According to r2SCAN+rVV10, La3AlS6 (Cmc21) has a centroid of the La-projected phonon DOS of 111 1/cm, a centroid of the Al-projected phonon DOS of 327 1/cm and a centroid of the S-projected phonon DOS of 226 1/cm.

According to r²SCAN, Na3PaSn2S6 (C2/m) has a centroid of the Na-projected phonon DOS of 136 1/cm, a centroid of the Pa-projected phonon DOS of 112 1/cm, a centroid of the Sn-projected phonon DOS of 79 1/cm and a centroid of the S-projected phonon DOS of 189 1/cm.